{"formula": "NbTa2VC3", "sg": "R3m", "xc": "PET-OMat-S (machine-learned potential)", "elastic constant C44 [GPa]": 43.96, "Poisson's ratio (Hill average)": 0.339, "longitudinal speed of sound in a polycrystal [km/s]": 5.830, "transverse speed of sound in a polycrystal [km/s]": 2.877, "elastic Debye temperature [K]": 421.1}
{"formula": "tetragonal Mn8Ir", "sg": "I4/mmm", "xc": "SevenNet-l3i5 (machine-learned potential)", "remark": "not the ground state", "elastic constant C44 [GPa]": 146.6, "Poisson's ratio (Hill average)": 0.373, "longitudinal speed of sound in a polycrystal [km/s]": 6.764, "transverse speed of sound in a polycrystal [km/s]": 3.040, "elastic Debye temperature [K]": 450.1}
{"formula": "rhombohedral NiMnF6", "sg": "R-3", "xc": "r2SCAN", "elastic constant C44 [GPa]": 62.19, "largest spin moment on one atom [μB]": 2.651, "Poisson's ratio (Hill average)": 0.121, "longitudinal speed of sound in a polycrystal [km/s]": 4.779, "transverse speed of sound in a polycrystal [km/s]": 3.137, "elastic Debye temperature [K]": 454.3}
{"formula": "rhombohedral Al4Pt2Mo", "sg": "R-3m", "xc": "MACE-MPA-0 (machine-learned potential)", "elastic constant C44 [GPa]": 84.16, "highest zone-centre vibration of the computed cell [cm⁻¹]": 338.1, "Poisson's ratio (Hill average)": 0.297, "longitudinal speed of sound in a polycrystal [km/s]": 5.667, "transverse speed of sound in a polycrystal [km/s]": 3.042, "elastic Debye temperature [K]": 405.1}
{"formula": "trigonal FeBaSeO6", "sg": "P312", "xc": "r2SCAN", "elastic constant C44 [GPa]": 39.62, "largest spin moment on one atom [μB]": 1.792, "Poisson's ratio (Hill average)": 0.306, "longitudinal speed of sound in a polycrystal [km/s]": 6.029, "transverse speed of sound in a polycrystal [km/s]": 3.189, "elastic Debye temperature [K]": 445.8}
{"formula": "LN-type TiZnO3", "xc": "rigid-ion Morse (force field)", "elastic constant C44 [GPa]": 95.38, "Poisson's ratio (Hill average)": 0.279, "longitudinal speed of sound in a polycrystal [km/s]": 8.051, "transverse speed of sound in a polycrystal [km/s]": 4.461, "elastic Debye temperature [K]": 684.1}
{"formula": "tetragonal Al3CoAg2Mo2", "sg": "P4mm", "xc": "PET-OMat-S (machine-learned potential)", "elastic constant C44 [GPa]": 66.51, "Poisson's ratio (Hill average)": 0.322}
{"formula": "rhombohedral LiSbSe2", "sg": "R-3m", "xc": "PET-OMat-S (machine-learned potential)", "elastic constant C44 [GPa]": 19.29, "Poisson's ratio (Hill average)": 0.261, "longitudinal speed of sound in a polycrystal [km/s]": 3.678, "transverse speed of sound in a polycrystal [km/s]": 2.093, "elastic Debye temperature [K]": 241.8}
{"formula": "trigonal GaIn6Sr2", "sg": "P-3m1", "case": "on the lattice of Sr2In6Sn", "xc": "MACE-MPA-0 (machine-learned potential)", "elastic constant C44 [GPa]": 8.98, "Poisson's ratio (Hill average)": 0.327, "longitudinal speed of sound in a polycrystal [km/s]": 2.444, "transverse speed of sound in a polycrystal [km/s]": 1.240, "elastic Debye temperature [K]": 133.3}
{"formula": "tetragonal V2TiN", "sg": "P4/nmm", "xc": "PET-OMat-S (machine-learned potential)", "elastic constant C44 [GPa]": 52.96, "Poisson's ratio (Hill average)": 0.330, "longitudinal speed of sound in a polycrystal [km/s]": 7.224, "transverse speed of sound in a polycrystal [km/s]": 3.642, "elastic Debye temperature [K]": 533.9}
{"formula": "tetragonal GaFe8P4", "sg": "I4/m", "xc": "MACE-MPA-0 (machine-learned potential)", "elastic constant C44 [GPa]": 91.31, "Poisson's ratio (Hill average)": 0.304, "longitudinal speed of sound in a polycrystal [km/s]": 5.553, "transverse speed of sound in a polycrystal [km/s]": 2.945, "elastic Debye temperature [K]": 430.1}
{"formula": "tetragonal Zn4BeTe5", "sg": "I-4", "xc": "PET-MAD-S 1.6 (machine-learned potential)", "elastic constant C44 [GPa]": 35.82, "Poisson's ratio (Hill average)": 0.270, "longitudinal speed of sound in a polycrystal [km/s]": 3.912, "transverse speed of sound in a polycrystal [km/s]": 2.197, "elastic Debye temperature [K]": 241.8}
{"formula": "rhombohedral AuPd2Ba4", "sg": "R-3m", "xc": "PET-OMAD-S (machine-learned potential)", "elastic constant C44 [GPa]": 15.06, "Poisson's ratio (Hill average)": 0.340, "longitudinal speed of sound in a polycrystal [km/s]": 2.499, "transverse speed of sound in a polycrystal [km/s]": 1.230, "elastic Debye temperature [K]": 128.9}
{"formula": "Mg6S5Se", "sg": "R3m", "xc": "PET-OMAD-S (machine-learned potential)", "elastic constant C44 [GPa]": 14.30, "Poisson's ratio (Hill average)": 0.363, "longitudinal speed of sound in a polycrystal [km/s]": 5.726, "transverse speed of sound in a polycrystal [km/s]": 2.655, "elastic Debye temperature [K]": 312.5}
{"formula": "hexagonal PtBa", "sg": "P63/mmc", "xc": "PET-OMat-S (machine-learned potential)", "elastic constant C44 [GPa]": 6.24, "Poisson's ratio (Hill average)": 0.386, "longitudinal speed of sound in a polycrystal [km/s]": 2.549, "transverse speed of sound in a polycrystal [km/s]": 1.100, "elastic Debye temperature [K]": 117.0}
{"formula": "TaVCo", "sg": "P4/nbm", "xc": "MACE-MPA-0 (machine-learned potential)", "elastic constant C44 [GPa]": 44.15, "Poisson's ratio (Hill average)": 0.376, "longitudinal speed of sound in a polycrystal [km/s]": 4.826, "transverse speed of sound in a polycrystal [km/s]": 2.153, "elastic Debye temperature [K]": 299.2}
{"formula": "tetragonal Pt3Rh5", "sg": "I-4m2", "xc": "MACE-MPA-0 (machine-learned potential)", "elastic constant C44 [GPa]": 142.4, "Poisson's ratio (Hill average)": 0.310, "longitudinal speed of sound in a polycrystal [km/s]": 5.168, "transverse speed of sound in a polycrystal [km/s]": 2.709, "elastic Debye temperature [K]": 368.8}
{"formula": "rhombohedral Hf4C3O", "sg": "R-3m", "xc": "SevenNet-0 (machine-learned potential)", "elastic constant C44 [GPa]": 106.5, "Poisson's ratio (Hill average)": 0.294, "longitudinal speed of sound in a polycrystal [km/s]": 5.364, "transverse speed of sound in a polycrystal [km/s]": 2.898, "elastic Debye temperature [K]": 416.6}
{"formula": "rhombohedral LiNGeO", "sg": "R-3", "xc": "MACE-MPA-0 (machine-learned potential)", "elastic constant C44 [GPa]": 18.01, "Poisson's ratio (Hill average)": 0.350, "longitudinal speed of sound in a polycrystal [km/s]": 4.540, "transverse speed of sound in a polycrystal [km/s]": 2.179, "elastic Debye temperature [K]": 308.2}
{"formula": "trigonal AlCuNiSc", "sg": "P-3m1", "xc": "SevenNet-0 (machine-learned potential)", "elastic constant C44 [GPa]": 34.87, "Poisson's ratio (Hill average)": 0.356, "longitudinal speed of sound in a polycrystal [km/s]": 5.355, "transverse speed of sound in a polycrystal [km/s]": 2.528, "elastic Debye temperature [K]": 343.6}
{"formula": "tetragonal CuAlW", "sg": "I4mm", "xc": "PET-OMat-S (machine-learned potential)", "elastic constant C44 [GPa]": 103.7, "Poisson's ratio (Hill average)": 0.327, "longitudinal speed of sound in a polycrystal [km/s]": 4.945, "transverse speed of sound in a polycrystal [km/s]": 2.506, "elastic Debye temperature [K]": 345.3}
{"formula": "TiTaCr2C4", "sg": "R-3m", "xc": "PET-OMat-S (machine-learned potential)", "elastic constant C44 [GPa]": 164.9, "Poisson's ratio (Hill average)": 0.253, "longitudinal speed of sound in a polycrystal [km/s]": 7.333, "transverse speed of sound in a polycrystal [km/s]": 4.220, "elastic Debye temperature [K]": 653.3}
{"formula": "TiHfIn", "sg": "P4/nmm", "xc": "MACE-MPA-0 (machine-learned potential)", "elastic constant C44 [GPa]": 11.14, "Poisson's ratio (Hill average)": 0.386}
{"formula": "tetragonal PdMoTi2", "sg": "P4/mmm", "xc": "MACE-MPA-0 (machine-learned potential)", "elastic constant C44 [GPa]": 42.82, "Poisson's ratio (Hill average)": 0.346, "longitudinal speed of sound in a polycrystal [km/s]": 5.369, "transverse speed of sound in a polycrystal [km/s]": 2.605, "elastic Debye temperature [K]": 346.8}